DFT results

MgCu6Zn6 (P6/mmm), (10-11) surface, 11.4 Å film | BEEF-vdW (remark: doubtful: it includes the strain energy of another functional's geometry) | surface energy γ: 1.1 J/m2
tetragonal GaCoRuV (P4mm, #99), (110) facet, t_film = 8.4 Å | MVS | net magnetization: 0.1 Bohr magnetons per atom